methylated amorphous SiO2 as a model for SiOCH, with 2.8 Si–CH3 nm⁻² and 1.4 OH nm⁻², bis(cyclopentadienyl)dimethylhafnium adsorbed, A = 1.45 nm² per cell; HSE06-D3(BJ)//r2SCAN+rVV10 (remark: not checked against measurements; one patch of a glass that a learned potential made; the slab may have a lower form); molecular ΔE_ads (negative for binding) -0.88 eV
bare Ru(0001), bis(ethylcyclopentadienyl)ruthenium adsorbed on a full inhibitor layer of bis(dimethylamino)dimethylsilane (bound by SiMe2(NMe2)2 → SiC6H17N2* + ½ H2; 1.9 per nm²), less one molecule per cell,, 1.57 nm² cell; optB88-vdW//r2SCAN+rVV10 (remark: not checked against measurements); molecular ΔE_ads (negative for binding) -1.32 eV
NH2/NH-terminated amorphous Si3N4 (4.3 NH2/nm², 4.3 NH/nm²), hexanethiol adsorbed, A = 1.16 nm² per cell; optB88-vdW//r2SCAN+rVV10 (remark: not checked against measurements; one patch of a glass that a learned potential made; the slab has a lower form); molecular ΔE_ads (negative for binding) -1.03 eV
bare TiN(100), ethanol adsorbed, 1.16 nm² cell; r2SCAN+rVV10 (remark: not checked against measurements); molecular ΔE_ads (negative for binding) -0.90 eV
amorphous Al2O3 film surface with an areal OH density of 7.2/nm², Mo(CO)6 adsorbed on a full inhibitor layer of pyridine (bound by pyridine → pyridine*; 0.9 per nm²), A = 1.11 nm² per cell; ωB97M-V//r2SCAN+rVV10 (remark: not checked against measurements; one patch of a glass that a learned potential made; the slab has a lower form); molecular ΔE_ads (negative for binding) -0.94 eV
Si(100) (2×1) reconstructed surface with every dimer atom capped by one H, tricarbonyl(trimethylenemethane)ruthenium adsorbed on a full inhibitor layer of butylphosphonic acid (bound by BuPO3H2 + H* → PC4H10O3* + H2; 5.1 per nm²), A = 1.18 nm² per cell; rev-vdW-DF2//r2SCAN+rVV10 (remark: not checked against measurements); molecular ΔE_ads (negative for binding) -0.38 eV
clean NiAl(110), MoCl5 adsorbed on a full inhibitor layer of aniline (bound by aniline → C6H6N* + ½ H2; 4.3 per nm²), A = 0.92 nm² per cell; r2SCAN+rVV10 (remark: not checked against measurements; the adsorbed precursor is ionized, so this holds only at about one per cell); molecular ΔE_ads (negative for binding) -1.05 eV
amorphous HfO2 film surface with an areal OH density of 6.7/nm², PCl3 adsorbed, A = 1.19 nm² per cell; rev-vdW-DF2//r2SCAN+rVV10 (remark: not checked against measurements; one patch of a glass that a learned potential made); molecular ΔE_ads (negative for binding) -0.68 eV
W(110) (clean surface), (cyclopentadienyl)tris(dimethylamido)hafnium adsorbed on a full inhibitor layer of trimethylamine (bound by NMe3 → C3H8N* + ½ H2; 3.4 per nm²), A = 1.48 nm² per cell; r2SCAN+rVV10 (remark: not checked against measurements); molecular ΔE_ads (negative for binding) -0.77 eV
amorphous TiO2 film surface with an areal OH density of 4.1/nm², bis(ethylcyclopentadienyl)ruthenium adsorbed on a full inhibitor layer of aniline (bound by aniline + OH* → C6H6N* + H2O; 2.7 per nm²), less one molecule per cell,, A = 1.46 nm² per cell; optB88-vdW//r2SCAN+rVV10 (remark: not checked against measurements; one patch of a glass that a learned potential made); molecular ΔE_ads (negative for binding) -1.40 eV
OH-covered Cu2O(100) (5.6 bridging OH per nm²), a model for native Cu oxide, dichlorobis(cyclopentadienyl)hafnium adsorbed, A = 1.43 nm² per cell; r2SCAN+rVV10 (remark: not checked against measurements); molecular ΔE_ads (negative for binding) -1.28 eV
hydroxylated m-ZrO2(-111), bridging OH coverage 4.5 nm⁻², HfCl4 adsorbed on a full inhibitor layer of aniline (bound by aniline + OH* → C6H6N* + H2O; 2.3 per nm²), A = 1.33 nm² per cell; r2SCAN+rVV10 (remark: not checked against measurements; includes a rearrangement of the surface); molecular ΔE_ads (negative for binding) -1.58 eV
clean TiC(100), HfCl4 adsorbed, A = 1.21 nm² per cell; rev-vdW-DF2//r2SCAN+rVV10 (remark: not checked against measurements); molecular ΔE_ads (negative for binding) -2.57 eV
Mo(110) (clean surface), H2 adsorbed, A = 1.12 nm² per cell; optB88-vdW//r2SCAN+rVV10 (remark: not checked against measurements); molecular ΔE_ads (negative for binding) -0.35 eV
bare Cu(111), HfCl4 adsorbed on a full inhibitor layer of iodoethane (bound by EtI → C2H5* + I*; 2.7 per nm²), 1.48 nm² cell; optB88-vdW//r2SCAN+rVV10 (remark: not checked against measurements; the inhibitors move aside, over an unknown barrier); molecular ΔE_ads (negative for binding) -0.51 eV
amorphous Ta2O5 film surface with an areal OH density of 4.7/nm², pyridine adsorbed, A = 1.27 nm² per cell; rev-vdW-DF2//r2SCAN+rVV10 (remark: not checked against measurements; one patch of a glass that a learned potential made; the slab has a lower form); molecular ΔE_ads (negative for binding) -1.31 eV